According to DFT (PBEsol), the point defect Au_Ag (next to 2 Ag, 4 Cu, 2 In and 3 Sn) in Ag3Cu2InSn2 [Pm, monoclinic] (substituted fraction x = 1/12) has a substitutional energy of -0.3 eV.
According to r2SCAN+rVV10, the point defect Ta_Sc (3-fold site) in Sc4InN3 [P63/mmc, hexagonal] (substituted fraction x = 1/24) has a D(E) averaged from about 0.4 eV below to about 0.4 eV above E_F of 0.245 states/eV per atom.
At the PET-OMat-S (machine-learned potential) level, In4Cu4BiSb3 [P-43m, cubic] shows a bulk modulus B_0 of 60 GPa.
At the HSE06 hybrid DFT level, Hf3TiSe8 [P1, triclinic] shows a heat of formation of -1.3 eV/atom.
According to DFT (PBEsol), Mn substituting for Fe in ZrFe4Au [F-43m] (1 in 16) has a substitutional energy of 0.3 eV.
At the r2SCAN meta-GGA level, the neutral point defect V_Ba in Ba2SrPd4Sn3 [P-4m2, tetragonal] (simulation box of 30 atoms) shows a D(E) averaged from about 0.4 eV below to about 0.4 eV above E_F of 0.527 states/eV per atom.
At the BEEF-vdW level, the (110) surface of Ti2Nb3N5 [I4/mmm] (6.5 Å film) shows a workfunction of 3.3 eV.
At the PET-OMat-S (machine-learned potential) level, SnPb5SeTe5 [Pm, monoclinic] shows a heat of formation of -0.4 eV/atom.
According to DFT (PBEsol), a (100)-oriented surface of Al3B2As5 [Imm2, orthorhombic] (film thickness 5.6 Å) has a workfunction of 5.2 eV.
According to LC-ωPBE, the point defect Ge_Sn in dicadmium stannate [Pbam, orthorhombic] (substituted fraction x = 1/4) has a calculated maximum bandgap in the neighbourhood of the Fermi energy of 7.525 eV and a calculated HOMO-LUMO gap of 7.525 eV.
According to rVV10, TaSn3SSe7 [P3m1, trigonal] has a D(E) averaged from about 0.4 eV below to about 0.4 eV above E_F of 0.252 states/eV per atom.
According to HISS, CdHg2Te3 [I-4m2, tetragonal] has a calculated min. direct gap of 0.662 eV.
At the r2SCAN+rVV10 level, the point defect Ti_In (site 8 of 8) in In8PAs6Sb [Cm, monoclinic] (substituted fraction x = 1/16) shows a total spin magnetic moment of the cell of 0.926 μB and a largest local spin magnetic moment μ_spin of 0.782 μB.
At the DFT (PBEsol) level, V4GaPb [P4/mmm, tetragonal] shows a D(E) averaged from about 0.4 eV below to about 0.4 eV above E_F of 0.774 states/eV per atom.
According to HSE06 hybrid DFT, a (110)-oriented surface of FeCo2 [C2/m, monoclinic] (film thickness 10.2 Å) (remark: doubtful) has a spin polarisation near the Fermi level of -16.14 %.
According to r2SCAN+SOC, the neutral point defect Zn_Al in LaZnAl [C2/m, monoclinic] (simulation box of 24 atoms) has a D(E) averaged from about 0.4 eV below to about 0.4 eV above E_F of 0.474 states/eV per atom.
According to DFT (PBEsol), the neutral point defect V_Cs (next to 4 F and 2 H) in Cs5HF4 [I4/m, tetragonal] (30-site supercell, all Δμ = 0 relative to the elemental phases) has an energy of formation of 2.9 eV.
According to SCAN+rVV10, the point defect C_N in W3Ni2N [P4132, cubic] (substituted fraction x = 1/4) has a D(E) averaged from about 0.4 eV below to about 0.4 eV above E_F of 0.617 states/eV per atom.
According to HISS, Co2Al5 [P63/mmc] has a D(E) averaged from about 0.4 eV below to about 0.4 eV above E_F of 0.126 states/eV per atom.
According to MACE-MPA-0 (machine-learned potential), Zr5TiN6 [P-6] has a Hill-averaged shear modulus G_H of 91.50 GPa, an aggregate Young's modulus Y (VRH) of 240.4 GPa, a highest phonon frequency at q = 0 for the cell used in the calculation of 596.5 1/cm, an alloy formation enthalpy from the P-62m parent compounds TiN and ZrN of 24.45 meV atom⁻¹, a Voigt-Reuss-Hill Poisson ratio ν_VRH of 0.314 and an isotropic aggregate V_P of 7.268 km/s.
At the DFT (PBEsol) level, Ti3NbAl8 [Cm] shows a D(E) averaged from about 0.4 eV below to about 0.4 eV above E_F of 0.449 states/eV per atom and an alloy formation enthalpy from the Cmmm parent compounds TiAl2 and NbAl2 of -6.010 meV atom⁻¹.
At the DFT-LDA level, a (100)-oriented surface of Sc2MnRh3 [Cmmm, orthorhombic] (film thickness 4.4 Å) shows a D(E) averaged from about 0.2 eV below to about 0.2 eV above E_F of 0.596 states/eV per atom, a spin polarisation near the Fermi level of -0.72 % and a largest local spin magnetic moment μ_spin of 3.950 μB.
According to BEEF-vdW, Au substituting for Co in La5CoSn [P4/mmm] (1 in 4) has a D(E) averaged from about 0.4 eV below to about 0.4 eV above E_F of 1.293 states/eV per atom.
According to optB88-vdW, Pd6CuIn5 [C2/m, monoclinic] has a D(E) averaged from about 0.4 eV below to about 0.4 eV above E_F of 0.373 states/eV per atom.
At the vdW-DF2 level, a (11-20)-oriented surface of BaLa2Co [R-3m, rhombohedral] (film thickness 8.1 Å) shows a calculated electronic band gap of 0.0 eV.
At the revTPSS level, a (11-20)-oriented surface of AgF2H [R-3m, rhombohedral] (film thickness 7.4 Å) shows an ionisation energy of 5.9 eV.
According to DFT (PBEsol), CoNi3 [R-3m, rhombohedral] has a cell volume per atom of 10 A^3/atom.
According to HSE06 hybrid DFT, Al3Ga3N5P [P1, triclinic] has a median of the optical transition energies of 8.271 eV and an alloy formation enthalpy from the R3 parent compounds Al6N5P and Ga6N5P of -6.235 meV atom⁻¹.
At the r2SCAN meta-GGA level, Co substituting for Mn in Rb2MnF5 [P4/mmm] (1 in 4) (remark: doubtful: the moment doesn't fit the electron count, so bands are partly filled on this k-mesh) shows a total spin magnetic moment of the cell of 0.618 μB and a largest local spin magnetic moment μ_spin of 3.404 μB.
According to DFT (PBEsol), the (010) surface of InAl3As3Sb [Cm] (10.4 Å film) has a calculated electronic band gap of 0.7 eV.
According to DFT (PBEsol), a (010)-oriented surface of TiW2AgAl5 [Fmm2, orthorhombic] (film thickness 20.2 Å) has a workfunction of 4.5 eV.
According to HSE06 hybrid DFT, the neutral point defect V_Ga (site 6 of 8) in Ga8P3As5 [Cm, monoclinic] (32-site supercell, all Δμ = 0 relative to the elemental phases) (remark: doubtful: it includes the strain energy of another functional's geometry) has an energy of formation of 4.1 eV.